Formula	Space group	System	Functional	Lattice parameter a [Å]	c-axis length [Å]	Doped-site bond distance d_avg, averaged over the 6 nearest neighbours [Å]	Change in average atomic volume [%]
YNiZn4	P-6m2	Cd substituting for Zn (6-fold site), 1 in 24	DFT (r2SCAN)	5.146	4.176	2.656	1.355